## O vacancy near the interface of HfO₂/SiO₂ on Si(110), Hf-coordinated site (CN = 3) in a-HfO₂, d = 0.9 Å from interface 2, the first SiO₂/HfO₂ junction
HISS results
remark: one site in one model; shallow levels aren't counted; a lower structure may be missing
preferred charge state for a Fermi level at the Si valence-band edge: 2 e
stable defect charge at the n-type limit of the Si gap (E_F = E_CBM): 0.00 e

## Si dangling bond back-bonded to three O atoms near the Si(110)/SiO₂ interface, model 2, 3.5 Å deep in a-SiO₂, measured from interface 1
HSE06 results
remark: one site in one model; shallow levels aren't counted
preferred charge state for a Fermi level at the Si valence-band edge: 1 e
stable defect charge at the n-type limit of the Si gap (E_F = E_CBM): 0.00 e